First-principles data

- Sr6N2Te3 (R-3c): r2SCAN and r2SCAN+rVV10 ion-clamped dielectric constant 5.78, ε_ionic 8.04, refractive index 2.41, birefringence 0.032, sub-bandgap reflectance 0.170, electronic polarizability α_e 46.8 Å³ per formula unit
- BeGeAsP (I212121): r2SCAN ion-clamped dielectric constant 10.3, ε_ionic 1.12, refractive index 3.22, birefringence 0.022, sub-bandgap reflectance 0.276, electronic polarizability α_e 13.4 Å³ per formula unit
- K4CuV5O15Cl (P4): r2SCAN and HSE06 ion-clamped dielectric constant 3.23, ε_ionic 6.60, refractive index 1.80, birefringence 0.229, sub-bandgap reflectance 0.081, electronic polarizability α_e 43.5 Å³ per formula unit
- Dy2Cu(SO4)2(TeO3)2 (P-1): HSE06 ion-clamped dielectric constant 3.31, refractive index 1.82, birefringence 0.116, sub-bandgap reflectance 0.084, electronic polarizability α_e 29.0 Å³ per formula unit
- Y3Sc2Al3O12 garnet: HSE06 ion-clamped dielectric constant 3.49, refractive index 1.87, birefringence 0.000, sub-bandgap reflectance 0.092, electronic polarizability α_e 25.4 Å³ per formula unit; vs expt.: refractive index = 1.86 (garnet, at 1060 nm)
- AgFeF5 (C2/c): HSE06 ion-clamped dielectric constant 2.95, refractive index 1.72, birefringence 0.342, sub-bandgap reflectance 0.070, electronic polarizability α_e 9.32 Å³ per formula unit
- Na3AgS2 (Ibam): r2SCAN ion-clamped dielectric constant 3.80, ε_ionic 2.61, refractive index 1.95, birefringence 0.025, sub-bandgap reflectance 0.104, electronic polarizability α_e 15.9 Å³ per formula unit
- LaMgAuP2 (P3m1): HSE06 ion-clamped dielectric constant 12.6, refractive index 3.55, birefringence 0.034, sub-bandgap reflectance 0.315, electronic polarizability α_e 20.7 Å³ per formula unit
- Mg2Si2AsP3 (C2): HSE06 ion-clamped dielectric constant 7.71, refractive index 2.78, birefringence 0.051, sub-bandgap reflectance 0.221, electronic polarizability α_e 28.3 Å³ per formula unit
- BaSnO2 (P21/c): HSE06 ion-clamped dielectric constant 4.84, refractive index 2.20, birefringence 0.101, sub-bandgap reflectance 0.141, electronic polarizability α_e 10.6 Å³ per formula unit
- Sr2Bi2O5 (Ima2): r2SCAN (remark: has imaginary modes) ion-clamped dielectric constant 4.85, refractive index 2.20, birefringence 0.063, sub-bandgap reflectance 0.141, electronic polarizability α_e 21.6 Å³ per formula unit, highest polar longitudinal optical phonon frequency 602 1/cm
- SrV3O8 (C2/m): r2SCAN+U and HSE06 ion-clamped dielectric constant 4.12, refractive index 2.03, birefringence 0.194, sub-bandgap reflectance 0.115, electronic polarizability α_e 20.6 Å³ per formula unit, highest polar longitudinal optical phonon frequency 1003 1/cm
- SrMgGe (Pnma): r2SCAN ion-clamped dielectric constant 16.1, ε_ionic 11.9, refractive index 4.01, birefringence 0.329, sub-bandgap reflectance 0.361, electronic polarizability α_e 15.4 Å³ per formula unit
- K3B3O4(OH)4·2H2O (Cmc21): r2SCAN ion-clamped dielectric constant 2.32, ε_ionic 3.94, refractive index 1.52, birefringence 0.044, sub-bandgap reflectance 0.043, electronic polarizability α_e 17.4 Å³ per formula unit
- Nb3TeI7 (P3m1): HSE06 ion-clamped dielectric constant 7.64, refractive index 2.76, birefringence 0.371, sub-bandgap reflectance 0.220, electronic polarizability α_e 58.2 Å³ per formula unit
- Sr2Ag2TeSF2 (P4mm): HSE06 ion-clamped dielectric constant 5.03, refractive index 2.24, birefringence 0.259, sub-bandgap reflectance 0.147, electronic polarizability α_e 22.7 Å³ per formula unit
- SnGeSe4 (P-42c): r2SCAN and r2SCAN+rVV10 ion-clamped dielectric constant 7.21, ε_ionic 3.35, refractive index 2.68, birefringence 0.058, sub-bandgap reflectance 0.209, electronic polarizability α_e 27.5 Å³ per formula unit
- SnSb4O12 (I4/mmm): r2SCAN ion-clamped dielectric constant 4.15, ε_ionic 7.79, refractive index 2.04, birefringence 0.090, sub-bandgap reflectance 0.117, electronic polarizability α_e 26.5 Å³ per formula unit
- AgTaTeO6 (P-31c): HSE06 ion-clamped dielectric constant 3.90, refractive index 1.98, birefringence 0.280, sub-bandgap reflectance 0.108, electronic polarizability α_e 14.5 Å³ per formula unit
- BaAg2SnTeSe3 (P1): r2SCAN and r2SCAN+rVV10 ion-clamped dielectric constant 7.75, ε_ionic 6.96, refractive index 2.78, birefringence 0.351, sub-bandgap reflectance 0.222, electronic polarizability α_e 38.5 Å³ per formula unit
- NaNdO2 (I41/amd): r2SCAN ion-clamped dielectric constant 3.66, ε_ionic 15.1, refractive index 1.91, birefringence 0.015, sub-bandgap reflectance 0.098, electronic polarizability α_e 6.92 Å³ per formula unit
- Na2LiBe2F7 (P-421m): r2SCAN ion-clamped dielectric constant 1.78, ε_ionic 4.62, refractive index 1.33, birefringence 0.003, sub-bandgap reflectance 0.021, electronic polarizability α_e 6.70 Å³ per formula unit
- C2H6BaN8O4 (C2/c): HSE06 ion-clamped dielectric constant 2.69, refractive index 1.64, birefringence 0.212, sub-bandgap reflectance 0.059, electronic polarizability α_e 17.9 Å³ per formula unit
- Sr3Mn2NbO9 (P-3m1): HSE06 ion-clamped dielectric constant 7.80, refractive index 2.79, birefringence 0.050, sub-bandgap reflectance 0.223, electronic polarizability α_e 29.7 Å³ per formula unit